First-principles data

## monoclinic MnCl₂ [C2/m, #12], -3.6% biaxial strain in the (001) plane
rVV10 results
calculated band gap: 1.5 eV

## rhombohedral SnSiGe₂ [R3̄m, #166], +2.25% biaxial strain in the (0001) plane, other dimensions held
PBE results
mean distance to the nearest neighbour: 2.548 Å
shortest distance from Ge to its first shell of neighbours: 2.460 Å
longest distance from Ge to its first shell of neighbours: 2.698 Å

## orthorhombic Mg₃B₅C [Amm2, #38], -1.2% biaxial strain in the (010) plane
vdW-DF-cx results
density of states within about 0.2 eV of the Fermi level: 0.148 states/eV per atom

## rhombohedral LiAgTa₂O₆ [R3, #146]
GW (G₀W₀@PBE) results
calculated smallest direct gap: 3.758 eV